{"formula": "CaIr3", "sg": "P3m1", "xc": "r2SCAN meta-GGA", "crystallographic density Dx [g/cc]": 15.02, "decomposition energy ΔEd (compound minus competing phases) [meV per atom]": 48, "cohesive energy per atom [eV atom⁻¹]": 6.22, "D(EF) [per eV per atom]": 0.78}
{"formula": "Ge2TaSe4", "sg": "P-6m2", "xc": "r2SCAN+rVV10", "crystallographic density Dx [g/cc]": 6.24, "decomposition energy ΔEd (compound minus competing phases) [meV per atom]": 60, "cohesive energy per atom [eV atom⁻¹]": 4.38, "D(EF) [per eV per atom]": 0.22}
{"formula": "CaMnZnP2", "sg": "P2_1/m", "xc": "r2SCAN meta-GGA", "crystallographic density Dx [g/cc]": 3.84, "decomposition energy ΔEd (compound minus competing phases) [meV per atom]": 5, "cohesive energy per atom [eV atom⁻¹]": 3.63}
{"formula": "Cs2ZnSn", "sg": "P3_121", "xc": "r2SCAN meta-GGA", "crystallographic density Dx [g/cc]": 4.14, "decomposition energy ΔEd (compound minus competing phases) [meV per atom]": 50, "cohesive energy per atom [eV atom⁻¹]": 1.72}
{"formula": "TiInC", "sg": "P4/nmm", "xc": "r2SCAN meta-GGA", "crystallographic density Dx [g/cc]": 6.06, "decomposition energy ΔEd (compound minus competing phases) [meV per atom]": 226, "cohesive energy per atom [eV atom⁻¹]": 5.33, "D(EF) [per eV per atom]": 0.33}
{"formula": "NbCr2AlC2", "sg": "P6_3/mmc", "xc": "r2SCAN meta-GGA", "crystallographic density Dx [g/cc]": 5.79, "decomposition energy ΔEd (compound minus competing phases) [meV per atom]": -6, "cohesive energy per atom [eV atom⁻¹]": 5.67, "D(EF) [per eV per atom]": 0.28}
{"formula": "BiGa3O6", "sg": "C2/c", "xc": "r2SCAN+rVV10", "crystallographic density Dx [g/cc]": 7.15, "decomposition energy ΔEd (compound minus competing phases) [meV per atom]": 37, "cohesive energy per atom [eV atom⁻¹]": 4.80}
{"formula": "CoNiIr3In2", "sg": "P-1", "xc": "r2SCAN meta-GGA", "crystallographic density Dx [g/cc]": 13.84, "decomposition energy ΔEd (compound minus competing phases) [meV per atom]": 35, "cohesive energy per atom [eV atom⁻¹]": 5.17, "D(EF) [per eV per atom]": 0.59}
{"formula": "Y10NiAl3", "sg": "P6_3/mmc", "xc": "r2SCAN meta-GGA", "crystallographic density Dx [g/cc]": 4.44, "decomposition energy ΔEd (compound minus competing phases) [meV per atom]": 4, "cohesive energy per atom [eV atom⁻¹]": 4.34, "D(EF) [per eV per atom]": 0.72}
{"formula": "Cr5B4", "sg": "Cmcm", "xc": "r2SCAN meta-GGA", "crystallographic density Dx [g/cc]": 6.31, "decomposition energy ΔEd (compound minus competing phases) [meV per atom]": 134, "cohesive energy per atom [eV atom⁻¹]": 4.93, "D(EF) [per eV per atom]": 0.49}
{"formula": "LaIn3O6", "sg": "P2_1/m", "xc": "r2SCAN meta-GGA", "crystallographic density Dx [g/cc]": 7.38, "decomposition energy ΔEd (compound minus competing phases) [meV per atom]": 61, "cohesive energy per atom [eV atom⁻¹]": 5.08}
{"formula": "La2PdSiO6", "sg": "Pnma", "xc": "r2SCAN meta-GGA", "crystallographic density Dx [g/cc]": 5.88, "decomposition energy ΔEd (compound minus competing phases) [meV per atom]": 150, "cohesive energy per atom [eV atom⁻¹]": 6.22}
{"formula": "PbTaS2", "sg": "P6_3/mmc", "xc": "r2SCAN+rVV10", "crystallographic density Dx [g/cc]": 8.69, "cohesive energy per atom [eV atom⁻¹]": 5.42, "D(EF) [per eV per atom]": 0.288}
{"formula": "Pt2GaSe5F", "sg": "Pmmn", "xc": "r2SCAN+rVV10", "crystallographic density Dx [g/cc]": 7.49, "decomposition energy ΔEd (compound minus competing phases) [meV per atom]": 101, "cohesive energy per atom [eV atom⁻¹]": 4.06}
{"formula": "Pd2AuGaO5", "sg": "Pm", "xc": "r2SCAN meta-GGA", "crystallographic density Dx [g/cc]": 8.07, "decomposition energy ΔEd (compound minus competing phases) [meV per atom]": 59, "cohesive energy per atom [eV atom⁻¹]": 4.02, "D(EF) [per eV per atom]": 0.09}
{"formula": "Ag2Te", "sg": "Pnma", "case": "non-spin-polarized", "xc": "r2SCAN+rVV10", "crystallographic density Dx [g/cc]": 8.41, "cohesive energy per atom [eV atom⁻¹]": 3.02, "D(EF) [per eV per atom]": 0.019, "lab value": "Ag2Te (P21/c): cohesive energy = 2.82 eV per atom (heats of formation); Ag2Te (hessite, monoclinic, P21/c): density = 8.4 g/cm³ (specific gravity of mineral)"}
{"formula": "Y3ScSi3", "sg": "Cmcm", "xc": "r2SCAN meta-GGA", "crystallographic density Dx [g/cc]": 4.22, "decomposition energy ΔEd (compound minus competing phases) [meV per atom]": 33, "cohesive energy per atom [eV atom⁻¹]": 5.16, "D(EF) [per eV per atom]": 0.43}
{"formula": "CrRuO4", "sg": "C2/m", "xc": "r2SCAN+U", "crystallographic density Dx [g/cc]": 5.95, "decomposition energy ΔEd (compound minus competing phases) [meV per atom]": 6, "D(EF) [per eV per atom]": 0.33}
{"formula": "Cd3IrO6", "sg": "P2_1/c", "xc": "r2SCAN meta-GGA", "crystallographic density Dx [g/cc]": 8.39, "decomposition energy ΔEd (compound minus competing phases) [meV per atom]": 21, "cohesive energy per atom [eV atom⁻¹]": 3.80}
{"formula": "Cr8GaGe3C4", "sg": "P6_3/mmc", "xc": "r2SCAN meta-GGA", "crystallographic density Dx [g/cc]": 6.67, "decomposition energy ΔEd (compound minus competing phases) [meV per atom]": 2, "cohesive energy per atom [eV atom⁻¹]": 4.61, "D(EF) [per eV per atom]": 0.61}
{"formula": "CaMnFe4O8", "sg": "R3m", "xc": "r2SCAN+U", "crystallographic density Dx [g/cc]": 4.54, "decomposition energy ΔEd (compound minus competing phases) [meV per atom]": 90}
{"formula": "Cr3PoTe3", "sg": "Cm", "xc": "r2SCAN meta-GGA", "crystallographic density Dx [g/cc]": 6.93, "decomposition energy ΔEd (compound minus competing phases) [meV per atom]": 0, "cohesive energy per atom [eV atom⁻¹]": 3.17, "D(EF) [per eV per atom]": 0.31}
{"formula": "Mo7Si3", "sg": "P4_2/mmc", "xc": "r2SCAN meta-GGA", "crystallographic density Dx [g/cc]": 8.66, "decomposition energy ΔEd (compound minus competing phases) [meV per atom]": 95, "cohesive energy per atom [eV atom⁻¹]": 5.60, "D(EF) [per eV per atom]": 0.56}
{"formula": "NiSeO3", "sg": "Pnma", "xc": "r2SCAN+U", "crystallographic density Dx [g/cc]": 5.59, "decomposition energy ΔEd (compound minus competing phases) [meV per atom]": 17}
{"formula": "ZnGa2TiO6", "sg": "C2", "xc": "r2SCAN meta-GGA", "crystallographic density Dx [g/cc]": 5.35, "decomposition energy ΔEd (compound minus competing phases) [meV per atom]": 43, "cohesive energy per atom [eV atom⁻¹]": 5.25}
{"formula": "GdIn2O4", "sg": "R-3m", "xc": "r2SCAN meta-GGA", "crystallographic density Dx [g/cc]": 7.16, "decomposition energy ΔEd (compound minus competing phases) [meV per atom]": 148, "cohesive energy per atom [eV atom⁻¹]": 5.17}
{"formula": "Ni2PdSnO5", "sg": "P2_1", "xc": "r2SCAN+U+rVV10", "crystallographic density Dx [g/cc]": 6.85}
{"formula": "VTe2", "sg": "Pnnm", "xc": "r2SCAN+rVV10", "crystallographic density Dx [g/cc]": 6.45, "decomposition energy ΔEd (compound minus competing phases) [meV per atom]": 16, "cohesive energy per atom [eV atom⁻¹]": 3.82}
{"formula": "BiMnO3", "sg": "P2_1/m", "xc": "r2SCAN+U", "crystallographic density Dx [g/cc]": 7.60, "decomposition energy ΔEd (compound minus competing phases) [meV per atom]": 11, "lab value": "BiMnO3 (perovskite): density = 8.43 g/cm³ (from unit-cell volume)"}
{"formula": "Ru3Pt3Ga", "sg": "R-3m", "case": "non-spin-polarized", "xc": "r2SCAN meta-GGA", "crystallographic density Dx [g/cc]": 15.85, "cohesive energy per atom [eV atom⁻¹]": 5.73, "D(EF) [per eV per atom]": 0.839}
{"formula": "MnFe2Ni9", "sg": "P-3m1", "xc": "r2SCAN meta-GGA", "crystallographic density Dx [g/cc]": 8.78, "decomposition energy ΔEd (compound minus competing phases) [meV per atom]": -2, "cohesive energy per atom [eV atom⁻¹]": 4.70, "D(EF) [per eV per atom]": 0.47}
{"formula": "InGaSe", "sg": "P3m1", "xc": "r2SCAN+rVV10", "crystallographic density Dx [g/cc]": 6.19, "decomposition energy ΔEd (compound minus competing phases) [meV per atom]": 145, "cohesive energy per atom [eV atom⁻¹]": 3.10, "D(EF) [per eV per atom]": 0.28}